{"compound": "dissociation of Al(Me-amd)I* into AlI* and Me-amd* on Al/Co-terminated CoAl(110)", "system": "Me-amd: N,N'-dimethylacetamidinate", "method": "rev-vdW-DF2", "remark": "the barrier may be far too high, as the path may not begin at the reactant's lowest pose", "d(Al–N) at the transition state for the bond being cleaved [Å]": 2.70, "absolute value of the transition-state imaginary frequency, frozen slab [cm-1]": 53, "q_ads(TS), net Bader charge [e]": 0.01, "zero-point energy contribution to the forward activation barrier [eV]": 0.01}
{"compound": "reaction Al(Me-amd)* → Al* + Me-amd* on Ru(10-15)", "system": "Me-amd: N,N'-dimethylacetamidinate", "method": "rev-vdW-DF2", "d(Al–N) at the transition state for the bond being cleaved [Å]": 2.48, "absolute value of the transition-state imaginary frequency, frozen slab [cm-1]": 100, "q_ads(TS), net Bader charge [e]": 0.81, "zero-point energy contribution to the forward activation barrier [eV]": -0.01}
{"compound": "dissociation of Al(N(CH3)2)3I* into Al(N(CH3)2)2I* and N(CH3)2* on Al/Sc-terminated Al3Sc(111)", "method": "rev-vdW-DF2", "d(Al–N) at the transition state for the bond being cleaved [Å]": 2.59, "absolute value of the transition-state imaginary frequency, frozen slab [cm-1]": 132, "q_ads(TS), net Bader charge [e]": -1.29, "zero-point energy contribution to the forward activation barrier [eV]": -0.09}
{"compound": "dissociation of Al(N(CH3)2)3Cl* into Al(N(CH3)2)2Cl* and N(CH3)2* on Al-terminated Al3Ta(110)", "method": "rev-vdW-DF2", "remark": "the barrier may be too low, as DFT didn't follow the whole path", "d(Al–N) at the transition state for the bond being cleaved [Å]": 2.94, "absolute value of the transition-state imaginary frequency, frozen slab [cm-1]": 34, "q_ads(TS), net Bader charge [e]": -1.64, "zero-point energy contribution to the forward activation barrier [eV]": -0.06}
{"compound": "reaction Al(CH3CH(CH2)CH3)(Me-amd)* → Al(CH3CH(CH2)CH3)* + Me-amd* on Al-terminated θ-CuAl2(001)", "system": "Me-amd: N,N'-dimethylacetamidinate", "method": "rev-vdW-DF2", "remark": "the saddle has no imaginary mode on a rigid slab; DFT didn't follow the whole path", "d(Al–N) at the transition state for the bond being cleaved [Å]": 3.49, "zero-point energy contribution to the forward activation barrier [eV]": -0.04}
{"compound": "reaction Al(CH3CH(CH3)O)(N(CH3)2)* → Al(CH3CH(CH3)O)* + N(CH3)2* on Al-terminated Al3Ti(110)", "method": "rev-vdW-DF2", "d(Al–N) at the transition state for the bond being cleaved [Å]": 3.05, "absolute value of the transition-state imaginary frequency, frozen slab [cm-1]": 125, "q_ads(TS), net Bader charge [e]": -0.89, "zero-point energy contribution to the forward activation barrier [eV]": -0.05}
{"compound": "the reaction Al(N(CH3)2)2(EtCp)* → Al(N(CH3)2)(EtCp)* + N(CH3)2* on Al-terminated RuAl(100)", "method": "rev-vdW-DF2", "d(Al–N) at the transition state for the bond being cleaved [Å]": 3.19, "absolute value of the transition-state imaginary frequency, frozen slab [cm-1]": 114, "q_ads(TS), net Bader charge [e]": -1.87, "zero-point energy contribution to the forward activation barrier [eV]": -0.04}
{"compound": "surface step AlH(N(CH3)3)* → AlH* + N(CH3)3* on the Al/Ir-terminated IrAl(110) surface", "method": "rev-vdW-DF2", "remark": "the saddle has no imaginary mode on a rigid slab", "d(Al–N) at the transition state for the bond being cleaved [Å]": 3.23, "q_ads(TS), net Bader charge [e]": 1.16, "zero-point energy contribution to the forward activation barrier [eV]": -0.03}
{"compound": "reaction Al(N(CH3)2)* + H* → Al* + HN(CH3)2* on Al-terminated γ-TiAl(110)", "method": "rev-vdW-DF2", "d(Al–N) at the transition state for the bond being cleaved [Å]": 3.05, "nitrogen-hydrogen distance in the activated complex (bond being formed) [Å]": 1.58, "absolute value of the transition-state imaginary frequency, frozen slab [cm-1]": 1084, "q_ads(TS), net Bader charge [e]": -0.61, "zero-point energy contribution to the forward activation barrier [eV]": -0.08}
{"compound": "the reaction Al(dmap)I2* → AlI2* + dmap* on Al/Ni-terminated NiAl(110)", "system": "dmap: 1-dimethylamino-2-propoxide", "method": "rev-vdW-DF2", "remark": "the barrier may be far too high, as the path may not begin at the reactant's lowest pose; DFT didn't follow the whole path", "d(Al–N) at the transition state for the bond being cleaved [Å]": 3.23, "absolute value of the transition-state imaginary frequency, frozen slab [cm-1]": 75, "q_ads(TS), net Bader charge [e]": -0.56, "zero-point energy contribution to the forward activation barrier [eV]": -0.04}
{"compound": "splitting of surface-bound AlH3(N(CH3)3) into surface-bound AlH3 and N(CH3)3 fragments on the (110) face of molybdenum", "method": "rev-vdW-DF2", "remark": "the barrier may be too low, as DFT didn't follow the whole path; it probably has a faster way to split", "d(Al–N) at the transition state for the bond being cleaved [Å]": 3.16, "absolute value of the transition-state imaginary frequency, frozen slab [cm-1]": 49, "q_ads(TS), net Bader charge [e]": -0.14, "zero-point energy contribution to the forward activation barrier [eV]": -0.10}
{"compound": "the reaction AlH2(Me-amd)* → AlH2* + Me-amd* on Cu(111)", "system": "Me-amd: N,N'-dimethylacetamidinate", "method": "rev-vdW-DF2", "remark": "DFT didn't follow the whole path; a reactant or product has no intact minimum", "d(Al–N) at the transition state for the bond being cleaved [Å]": 3.81, "absolute value of the transition-state imaginary frequency, frozen slab [cm-1]": 35, "q_ads(TS), net Bader charge [e]": 0.12}
{"compound": "the reaction Al(N(CH3)3)* → Al* + N(CH3)3* on Rh(111)", "method": "rev-vdW-DF2", "d(Al–N) at the transition state for the bond being cleaved [Å]": 3.31, "absolute value of the transition-state imaginary frequency, frozen slab [cm-1]": 73, "q_ads(TS), net Bader charge [e]": 1.24, "zero-point energy contribution to the forward activation barrier [eV]": -0.08}
{"compound": "reaction Al(Me-amd)* → Al* + Me-amd* on Al/Rh-terminated RhAl(110)", "system": "Me-amd: N,N'-dimethylacetamidinate", "method": "rev-vdW-DF2", "remark": "DFT didn't follow the whole path", "d(Al–N) at the transition state for the bond being cleaved [Å]": 2.91, "absolute value of the transition-state imaginary frequency, frozen slab [cm-1]": 56, "q_ads(TS), net Bader charge [e]": 0.07, "zero-point energy contribution to the forward activation barrier [eV]": 0.00}
{"compound": "the reaction AlH3(N(CH3)3)* → AlH3* + N(CH3)3* on W(110)", "method": "rev-vdW-DF2", "remark": "the barrier may be too low, as DFT didn't follow the whole path; it probably has a faster way to split", "d(Al–N) at the transition state for the bond being cleaved [Å]": 3.14, "absolute value of the transition-state imaginary frequency, frozen slab [cm-1]": 47, "q_ads(TS), net Bader charge [e]": -0.05, "zero-point energy contribution to the forward activation barrier [eV]": -0.11}